We ran harmonic transition-state theory on RPBE//rev-vdW-DF2 on the reaction HCOOH* → COOH* + H* on Ir(111) precovered with 2.9 PF3 per nm² (1.03 nm² cell) (remark: any barrier to entering the layer is left out) and found that its log10 of the reactive sticking probability at 300 °C, assuming no blocking by the layer is -10.8. We ran harmonic transition-state theory on rev-vdW-DF2 on MoOCl4* → MoOCl3* + Cl* on Mo(321) precovered with 5.4 Si/nm² (periodic surface cell of 1.11 square nanometres) (remark: this method missed its lab check on clean surfaces' barriers; may be too fast, as any rise to the separated fragments isn't counted; further bonds break past the saddle) and found that its log10 of the reactive sticking probability at 300 °C is 0.0. When the reaction WO2* → WO* + O* on Si-terminated tetragonal WSi2(112) precovered with 12.1 O per nm² (1.24 nm² cell) is calculated with harmonic transition-state theory on rev-vdW-DF2 (remark: this method missed its lab check on clean surfaces' barriers; the surface itself rearranges; the layer rearranges into a higher form than its reference, and a lower one may exist; may include a further rebuilding of the surface; any barrier to entering the layer is left out; no saddle, and the path may rise further), the log10 of the reactive sticking probability at 300 °C, assuming no blocking by the layer is 0.0. When the dissociation of adsorbed RuOF4 into adsorbed RuOF3 and F on C2H5-precovered Ru(0001) (4.9 C2H5 per nm²) (periodic surface cell of 1.02 square nanometres) is calculated with harmonic transition-state theory on optB88-vdW//rev-vdW-DF2 (remark: the same calculation in rev-vdW-DF2 missed its lab check on clean surfaces' barriers; the layer has a lower arrangement that the search missed; the layer rearranges into a higher form than its reference, and a lower one may exist; the search may have missed a lower arrangement of the layer; the barrier may be far too high, as the top wasn't joined to the reactant; any barrier to entering the layer is left out; no saddle, as the path falls straight to the products; may be too fast, as any rise to the separated fragments isn't counted), the log10 of the reactive sticking probability at 300 °C, assuming no blocking by the layer is 0.0. We ran harmonic transition-state theory on r²SCAN+rVV10//rev-vdW-DF2 on the reaction CH3CH(CH3)OH* → CH3CH(CH3)O* + H* on Rh(111) precovered with 3.0 PF3 per nm² (1.01 nm² cell) (remark: the same calculation in rev-vdW-DF2 missed its lab check on clean surfaces' barriers; any barrier to entering the layer is left out; the slab's lower magnetic state isn't used; may be too fast, as any rise to the separated fragments isn't counted) and found that its log10 of the reactive sticking probability at 300 °C, assuming no blocking by the layer is -0.4. When SiI3OCH3(ads) → SiI2OCH3(ads) + I(ads) on NbSi2(10-12) (Si termination, O precoverage 11.7 nm⁻²) (periodic surface cell of 1.53 square nanometres) is calculated with harmonic transition-state theory on optB88-vdW//rev-vdW-DF2 (remark: the same calculation in rev-vdW-DF2 missed its lab check on clean surfaces' barriers; the layer has a lower arrangement that the search missed; the surface itself rearranges; the layer rearranges into a higher form than its reference, and a lower one may exist; may include a further rebuilding of the surface; any barrier to entering the layer is left out), the log10 of the reactive sticking probability at 300 °C, assuming no blocking by the layer is -1.8. When the reaction MoI4* → MoI3* + I* on Si-terminated tetragonal MoSi2(112) precovered with 7.3 H per nm² (1.24 nm² cell) is calculated with harmonic transition-state theory on r²SCAN+rVV10//rev-vdW-DF2 (remark: the same calculation in rev-vdW-DF2 missed its lab check on clean surfaces' barriers; the surface itself rearranges; the layer rearranges into a higher form than its reference, and a lower one may exist; may be too fast, as any rise to the separated fragments isn't counted), the log10 of the reactive sticking probability at 300 °C, assuming no blocking by the layer is 0.0. We ran harmonic transition-state theory on r²SCAN+rVV10//rev-vdW-DF2 on SiH2Cl2* → SiHCl2* + H* on Si-terminated C54-TiSi2(111) with preadsorbed CH3CH(CH3)O at 4.4 nm⁻² (periodic surface cell of 1.36 square nanometres) (remark: the same calculation in rev-vdW-DF2 missed its lab check on clean surfaces' barriers; the layer has a lower arrangement that the search missed; the surface itself rearranges; counts from the reactant's rearranged layer; the top may be too high, as its layer is in a higher form than the reactant's; the search may have missed a lower arrangement of the layer; getting through the layer probably has a higher barrier) and found that its log10 of the reactive sticking probability at 300 °C, assuming no blocking by the layer is -12.2. We ran harmonic transition-state theory on rev-vdW-DF2 on the reaction Ru(chd)(CO)3* → Ru(cyclo[CH2CHCHCHCHCH])(CO)3* + H* on Al-terminated RuAl(100) precovered with 16.1 H per nm² (1.61 nm² cell, chd: 1,3-cyclohexadiene) (remark: this method missed its lab check on clean surfaces' barriers; any barrier to entering the layer is left out; may be too fast, as any rise to the separated fragments isn't counted) and found that its log10 of the reactive sticking probability at 300 °C, assuming no blocking by the layer is -0.1. We ran harmonic transition-state theory on r²SCAN+rVV10//rev-vdW-DF2 on the reaction SiH2Cl2* → SiH2Cl* + Cl* on Co/Si-terminated CoSi(100) precovered with 3.4 CH2CHCH2 per nm² (1.17 nm² cell) (remark: the same calculation in rev-vdW-DF2 missed its lab check on clean surfaces' barriers; the saddle has no imaginary mode on a rigid slab; the layer rearranges into a higher form than its reference, and a lower one may exist; the slab's lower magnetic state isn't used) and found that its log10 of the reactive sticking probability at 300 °C, assuming no blocking by the layer is 0.0. When the reaction Co(acac)2* → Co(CH3C(O)CHC(CH2)O)(acac)* + H* on Si-terminated CoSi2(111) precovered with 6.1 Co per nm² (1.49 nm² cell, acac: acetylacetonate) is calculated with harmonic transition-state theory on r²SCAN+rVV10//rev-vdW-DF2 (remark: the same calculation in rev-vdW-DF2 missed its lab check on clean surfaces' barriers; may be too fast, as any rise to the separated fragments isn't counted; may be bound too weakly, as this method favours another spin), the log10 of the reactive sticking probability at 300 °C is 0.0. We ran harmonic transition-state theory on RPBE//rev-vdW-DF2 on the reaction Ni(tmeda)Cl2* → Ni(CH3N(CH2)CH2CH2N(CH3)CH3)Cl2* + H* on Al/Ni-terminated NiAl(110) precovered with 5.5 C2H5 per nm² (1.64 nm² cell, tmeda: tetramethylethylenediamine) (remark: the layer has a lower arrangement that the search missed; the search may have missed a lower arrangement of the layer; the barrier may be too low, as DFT didn't follow the whole path; may be too fast, as any rise to the separated fragments isn't counted; may be bound too weakly, as this method favours another spin) and found that its log10 of the reactive sticking probability at 300 °C, assuming no blocking by the layer is -32.6.